First-principles data

With PBEsol, we obtain for MgLa2CoO6 in R-3 (+1.6% [0001] uniaxial strain) a density of states N(E) averaged over approximately EF ± 0.2 eV of 0.555 states/eV per atom, a spin polarisation near the Fermi level of -99.93 %, a largest single-site spin moment (m_max) of 0.734 Bohr magnetons, a strain energy Es of 1.981 meV/atom and a uniaxial stress (tension positive) of 3.526 GPa.
Calculations on Pt4Cu3 in R3 (-1.5% [1-100] uniaxial strain) with r2SCAN yield a density of states N(E) averaged over approximately EF ± 0.2 eV of 0.752 states/eV per atom, a strain energy Es of 1.933 meV/atom and a uniaxial stress (tension positive) of -2.985 GPa.
With r2SCAN+rVV10, we obtain for triclinic tetrathiafulvalene (C6H4S4) (pressurized to 1 GPa) (remark: doubtful) an effective mass of electrons of 2.46 m_e.
In the lab, AlN (phase not stated) shows a band gap of 6.2 eV (298 K, second group's measurement, ±0.1 eV, optical absorption). With HSE06, we obtain for aluminum nitride in Fm-3m a computed band gap Eg of 6.1 eV.
With mBEEF, we obtain for MnPt7 in I4/mmm a magnetic moment of 0.0 Bohr magnetons per atom.
With TM, we obtain for Mo4W5 in C2/m a density of states N(E) averaged over approximately EF ± 0.2 eV of 0.510 states/eV per atom.
With HSE06, we obtain for MoCr3Al2C2 in P3m1 (remark: without LO-TO splitting) a maximum zone-center phonon frequency (no LO-TO splitting) of 723 cm-1.
Calculations on LaFCl2 in R3m (+1% [1-100] uniaxial strain) with vdW-DF2 yield a computed Eg (direct) of 3.539 eV.